First-principles data

1. BaISn [R-3m]: the learned potential PET-MAD, at its own relaxed structure and not DFT's mean atomic volume of the MLFF-optimized structure 43.42 Å³ per atom, formation energy from a machine learning potential at its own optimized geometries -1.355 eV atom⁻¹, ML-potential decomposition energy (negative if stable, all structures relaxed with the same potential) 60 meV atom⁻¹
2. LuW2BC [Cmcm]: the learned potential PET-MAD, at its own relaxed structure and not DFT's mean atomic volume of the MLFF-optimized structure 13.78 Å³ per atom, formation energy from a machine learning potential at its own optimized geometries -0.431 eV atom⁻¹, ML-potential decomposition energy (negative if stable, all structures relaxed with the same potential) 23 meV atom⁻¹
3. Na2Ba3H8 [I4/mmm]: the learned potential PET-MAD, at its own relaxed structure and not DFT's mean atomic volume of the MLFF-optimized structure 17.51 Å³ per atom, formation energy from a machine learning potential at its own optimized geometries -0.480 eV atom⁻¹, ML-potential decomposition energy (negative if stable, all structures relaxed with the same potential) 61 meV atom⁻¹
4. BaH5Na2Rb [P4/mmm]: the learned potential PET-MAD, at its own relaxed structure and not DFT's mean atomic volume of the MLFF-optimized structure 17.54 Å³ per atom, formation energy from a machine learning potential at its own optimized geometries -0.358 eV atom⁻¹, ML-potential decomposition energy (negative if stable, all structures relaxed with the same potential) 45 meV atom⁻¹
5. Ba3CuNiPd [Cmc2_1]: the learned potential PET-OMATPES, at its own relaxed structure and not DFT's mean atomic volume of the MLFF-optimized structure 30.45 Å³ per atom, formation energy from a machine learning potential at its own optimized geometries -0.229 eV atom⁻¹, ML-potential decomposition energy (negative if stable, all structures relaxed with the same potential) 58 meV atom⁻¹